Compound  Space group  System  Functional  Remark  Isotropic ⁷⁵As hyperfine coupling a [MHz]  Axial ⁷⁵As hyperfine coupling b (A∥ = a + 2b) [MHz]
zinc-blende GaAs  F-43m  Sn on As's site, charge 0, spin 1/2, about C1 symmetry, nucleus: As with 4 Ga at 2.43 to 2.46 Å, 4.09 Å from the atom with the most spin  DD-PBE0 on HSE06 geometries  probably depends on the cell's size; sensitive to the k-mesh; the isotropic part lacks core polarization  2.92  10.4